Computed values

Calculations on V_C close to the interface between nitrided SiO2 and the polar faces of 4H-SiC (0.8 Å into the 4H-SiC from interface 2, the C face, (000-1), of 4H-SiC against nitrided SiO2, at a site bonded to 1 O + 3 Si) with DFT (r2SCAN) (remark: one site in one model; shallow levels aren't counted; the defect moves or rebonds away from this site) yield a favored charge state with the Fermi energy at the 4H-SiC VBM of 2 e and a q at EF = E_CBM (4H-SiC) of 0.00 e.

Calculations on the etch step *Zr + *OH + HI(g) → *Zr-I + H2O(g) (HI turning OH into H2O) on monoclinic ZrO2(-111) hydroxylated with 2.3 terminal and 2.3 bridging OH plus 2.3 H2O per nm² (1.33 nm² slab model) with HSE06-D3(BJ)//r²SCAN+rVV10 (remark: not checked against measurements) yield an E(separated products) − E(separated reactants) of -0.81 eV, a reaction energy before product desorption (relative to isolated reactants) of -1.91 eV and an E_des of the gaseous product of 1.10 eV.

With detailed balance with unit sticking on rev-vdW-DF2, we obtain for HMe-amd adsorbed on Al-terminated NiAl(100) (HMe-amd: N,N'-dimethylacetamidine) (remark: this method missed its lab check on binding energies) a log10 k_des(200 °C) in s⁻¹ of -13.1, a log10 k_des(300 °C) in s⁻¹ of -7.3 and a log10 k_des(400 °C) in s⁻¹ of -3.3.

With hybrid DFT (HSE06), we obtain for a Pt interstitial defect in GaAs (lowest-energy configuration for each charge state) a lowest eigenvalue of the elastic dipole tensor in charge state 0 (positive for lattice expansion) of 7.4 eV, a middle principal value of the elastic dipole tensor Pij at q = 0 (positive = expands the crystal) of 7.4 eV and a highest principal component of the elastic dipole tensor, P_max (charge state 0, positive for expansion of the host) of 7.7 eV.

With DFT (PBEsol), we obtain for adsorbed atomic Si on the (111) surface of Cu in Fm-3m ((332) vicinal, no reconstruction, step B (close-packed, triangular microfacet), 11.7 Å terraces, 1 Si/7.6 Å of step) (remark: the same calculation in r2SCAN+rVV10 missed its lab check) a step binding energy (most stable step site vs. most stable terrace site, positive if the step is favored) of 0.91 eV, a step energy change Δβ per unit length (Si moved from terrace to step) of -121 meV/Å, a log₁₀(θ_step/θ_terrace) for the most favorable step and terrace sites in the dilute Boltzmann limit at 25 °C of 15.5, a log₁₀(θ_step/θ_terrace) for the most favorable step and terrace sites in the dilute Boltzmann limit at 200 °C of 9.7 and a log₁₀(θ_step/θ_terrace) for the most favorable step and terrace sites in the dilute Boltzmann limit at 400 °C of 6.8.

With ωB97M-V/C-PCM//B3LYP-D4 with no outer waters and a literature proton hydration energy, we obtain for the loss of H⁺ from [Mg(NO3)(H2O)5]⁺ to give [Mg(NO3)(OH)(H2O)4] in water (ligand, in any protonation state: nitrate) (remark: the same calculation in ωB97M-V/SMD missed its lab check) a −log₁₀ Ka (T = 25 °C) of 11.6.

Calculations on an O atom (bonded to 3 In and 1 Zn at 2.05 to 2.24 Å) in amorphous mixed oxide of indium, gallium and zinc in the atomic proportions 5:1:6 (no defects, quench #6) with LAK on r²SCAN geometries (remark: such values missed their lab check; a learned potential made the glass) yield a C_Q (e²qQ/h) of ¹⁷O of 2.27 MHz.

Calculations on the Bi-Ni pair (Bi_Si–Ni_i) in Si (total spin moment of 0 μB in the +1 charge state and 1 μB in the 0 charge state) with DFT (r2SCAN) (remark: the pair isn't bound at some charges; depends on the cell's size; such energies were too low in their lab check) yield a vertical emission energy for radiative electron capture at charge state +1 of 0.07 eV, a vertical photoionization energy for electron emission from charge state 0 of 0.10 eV, a vertical photoluminescence energy for hole capture at charge 0 of 0.67 eV and a vertical photoionization energy for hole emission from charge state +1 of 0.71 eV.

With DFT (r2SCAN), we obtain for substitutional Ta on the Si site at the Si-terminated CoSi2(111)/N-terminated WC-type TaN(0001) coincidence interface (one solute atom per 0.86 nm², with TaN strained -2.2% and -2.2% to fit a 7:12 surface-cell match at 10.9° rotation) (remark: this method missed its lab check; an idealized interface, with no sites tried inside the TaN; a lower structure may exist; the clean interface may be only metastable; the conductor would break within itself first; the fracture surfaces are metastable) a Rice-Wang change in work of separation per solute atom, solute on the TaN fracture surface (negative if embrittling) of -0.14 eV and an areal change in work of separation caused by the solute (negative if embrittling), solute on the TaN fracture surface of -0.03 J m⁻².

With transition-state theory on r²SCAN+rVV10, we obtain for a single Co adatom on 1.5% biaxially tensile-strained Au(111) (remark: not checked against measurements; the prefactor is assumed, and may be tenfold off) a Γex per path for adatom exchange with a surface atom at 25 °C of 20 s⁻¹, a Γex per path for adatom exchange with a surface atom at 100 °C of 3600 s⁻¹, a Γex per path for adatom exchange with a surface atom at 250 °C of 1.3e+06 s⁻¹ and a Γex per path for adatom exchange with a surface atom at 400 °C of 3.5e+07 s⁻¹.

With harmonic transition-state theory on optB88-vdW//rev-vdW-DF2, we obtain for the reaction Si3H8* + I* → SiH3SiH2SiH2* + HI* on Sc/Si-terminated ScSi(010) (axes c < a < b) (remark: the same calculation in rev-vdW-DF2 missed its lab check on barriers; an adsorbate has partly split; the path's real top is probably higher; only an estimate, as no saddle converged) a log10 of the reverse rate constant in s⁻¹ at 300 °C, per site at unit coverages of 9.2.

With r²SCAN on HSE06 geometries, we obtain for Ru at the Al position in corundum (Al2O3) (charge +1, spin 1, about C1 symmetry, nucleus: O with 3 Al at 1.89 to 2.06 Å and 1 Ru at 1.98 Å, 1.98 Å from the atom with the most spin) a ¹⁷O quadrupolar coupling constant CQ of -3.04 MHz and a spin density integrated over the atom's Voronoi cell of 0.062 electrons.